We ran DFT (r2SCAN) on InAlB2As4 [I-42m] and found that its harmonic mean of the directional hole effective masses is 0.184 m₀, its isotropic shear modulus μ (Hill approximation) is 58.87 GPa, its modulus of elasticity (Hill average) is 145.1 GPa, its stiffness matrix element C11 is 137.2 GPa and its stiffness matrix element C12 is 62.24 GPa.
We ran PET-MAD-S 1.6 (machine-learned potential) on HfZn3AlGa2 [C2/m] (C2/m order with 33% unlike pairs) and found that its E − E(C2/m order, 67% unlike pairs) is 2.941 meV/atom.
When Li2TlGaSe4 [I-42m] is calculated with vdW-DF2, the electron band mass is 0.12 m₀.
When SrMoNO2 [P4/mmm] is calculated with PET-OMAD-S (machine-learned potential), the isotropic shear modulus μ (Hill approximation) is 111.3 GPa, the modulus of elasticity (Hill average) is 282.2 GPa, the stiffness matrix element C11 is 369.2 GPa, the stiffness matrix element C12 is 121.3 GPa, the stiffness matrix element C13 is 97.67 GPa and the stiffness matrix element C33 is 454.3 GPa.
We ran rev-vdW-DF2 on HfTi2PtSe8 [P2/m] and found that its electronic DOS in a window of about ±0.4 eV centered on the Fermi energy is 0.366 states/eV per atom.
When AlGaSnBi2 [P42/mmc] is calculated with PBEsol+D3(BJ) (remark: doubtful: it includes the strain energy of another functional's geometry), the ΔE vs. P4/nmm order is -6.864 meV/atom.
We ran M06-SX on CrInTe4 [P2/m] (-3% axial strain in the [010] direction) and found that its maximum spin magnetic moment on a single atom is 3.329 Bohr magnetons.
When C8H10N2 [P21/c] (at 6 GPa) is calculated with DFT (r2SCAN), the calculated band gap E_g is 5.81 eV.